DFT results

IrNiSi$_2$(100) [No. 31] (thickness t = 12.2 Å) was studied in PBE, where its surface formation energy equals 1.97 J m-2.
PtCoOSe(11$\bar{2}$0) [No. 160] (thickness t = 7.9 Å) was studied in PBE, where its surface formation energy equals 0.44 J m-2.
The (111) surface of vacancy-ordered double perovskite Cs2TeCl6 [Fm-3m] (12.1 Å film) was studied in PBE, where its surface formation energy equals 0.06 J m-2.
Mg$_2$Sb$_3$(11$\bar{2}$0) [No. 164] (thickness t = 4.8 Å) was studied in PBE, where its surface formation energy equals 0.37 J m-2.
Within PBEsol, the (001) face of scheelite-type yttrium chromate(V) (thickness t = 11.1 Å) is found to have a surface formation energy of 0.71 J m-2.
Within PBEsol, the (010) surface of TiSe [Pnma] (6.8 Å film) is found to have a surface formation energy of 1.19 J m-2.
RbLiO(11$\bar{2}$0) [No. 194] (thickness t = 5.1 Å) was studied in MACE-MPA-0 (machine-learned potential), where its surface formation energy equals 0.35 J m-2.
magnesium metagermanate(001) [No. 12] (thickness t = 17.8 Å) was studied in LDA (remark: doubtful: it includes the strain energy of another functional's geometry), where its surface formation energy equals 1.11 J m-2.
The (101) surface of β-Sn [I41/amd] (11.3 Å film) was studied in PET-OMAD-S (machine-learned potential), where its surface formation energy equals 0.43 J m-2. Measurements on Sn (I41/amd) find a mean surface energy of 0.685 J/m² (solid-vapour, at the melting point).
Within PBEsol, the (001) surface of HfTa2Ge2Si4 [C222] (20.1 Å film) is found to have a surface formation energy of 2.70 J m-2.
Within SCAN, the (001) surface of Zn2Te3O8 [C2/c] (17.3 Å film) (remark: doubtful: it includes the strain energy of another functional's geometry) is found to have a surface formation energy of 0.42 J m-2.
Within PBE, the (11-20) surface of MgZnSSe [P3m1] (8.1 Å film) is found to have a surface formation energy of 0.30 J m-2.
Within SevenNet-0 (machine-learned potential), PdNi(001) [No. 59] (thickness t = 16.2 Å) is found to have a surface formation energy of 1.42 J m-2.
The (100) surface of TiMoC [I-4m2] (6.3 Å film) was studied in LDA (remark: doubtful: it includes the strain energy of another functional's geometry), where its surface formation energy equals 2.58 J m-2.
Within PBEsol, the (101) surface of BaCo2As2 [I4/mmm] (11.1 Å film) is found to have a surface formation energy of 1.04 J m-2.
The (001) surface of B20 AlPt [P213] (7.3 Å film) was studied in r2SCAN (remark: doubtful: it includes the strain energy of another functional's geometry), where its surface formation energy equals 1.53 J m-2.
Within PET-OMat-S (machine-learned potential), hexagonal gadolinium chloride(0001) (thickness t = 8.1 Å) is found to have a surface formation energy of 0.00 J m-2.
Within PET-OMat-S (machine-learned potential), Hf$_3$TiN$_2$(010) [No. 38] (thickness t = 7.5 Å) is found to have a surface formation energy of 2.05 J m-2.
C11b Cr$_2$Al(100) (thickness t = 7.3 Å) was studied in PBEsol (remark: doubtful), where its surface formation energy equals 3.14 J m-2.
Within PBE, hafnium nitride(10$\bar{1}$0) [No. 194] (thickness t = 13.6 Å) is found to have a surface formation energy of 2.08 J m-2.
Within PBEsol, B20 manganese monosilicide(001) [No. 198] (thickness t = 8.9 Å) is found to have a surface formation energy of 2.48 J m-2.
The (100) surface of Ga2AlAs2Sb [I-4m2] (8.4 Å film) was studied in r2SCAN (remark: doubtful: it includes the strain energy of another functional's geometry), where its surface formation energy equals 0.67 J m-2.
Within PBE, the (11-20) surface of CdHgZnSe3 [P3m1] (6.4 Å film) is found to have a surface formation energy of 0.22 J m-2.
Within PBEsol, the (11-20) surface of InBP2 [R3m] (5.5 Å film) (remark: doubtful: it includes the strain energy of another functional's geometry) is found to have a surface formation energy of 0.22 J m-2.
gold monoselenide(010) [No. 12] (thickness t = 7.5 Å) was studied in LDA, where its surface formation energy equals 0.95 J m-2.
rhombohedral lanthanum aluminate(11$\bar{2}$0) (thickness t = 5.4 Å) was studied in PBEsol, where its surface formation energy equals 1.29 J m-2.
Within MACE-MPA-0 (machine-learned potential), the (101) surface of AgO [P42/mmc] (8.3 Å film) is found to have a surface formation energy of 0.40 J m-2.
GeSc$_2$SeTe$_3$(100) [No. 44] (thickness t = 8.7 Å) was studied in rev-vdW-DF2 (remark: doubtful: it includes the strain energy of another functional's geometry), where its surface formation energy equals 0.38 J m-2.
Within rev-vdW-DF2, matlockite-type PbFBr(100) (thickness t = 8.3 Å) (remark: doubtful: it includes the strain energy of another functional's geometry) is found to have a surface formation energy of 0.38 J m-2.
Within PBE, Cd$_2$SeTe(11$\bar{2}$0) [No. 156] (thickness t = 6.7 Å) is found to have a surface formation energy of 0.24 J m-2.
TiPtNiAl$_3$(010) [No. 38] (thickness t = 5.8 Å) was studied in EAM (force field), where its surface formation energy equals 1.38 J m-2.
zirconium titanate(100) [No. 31] (thickness t = 5.8 Å) was studied in r2SCAN, where its surface formation energy equals 0.40 J m-2.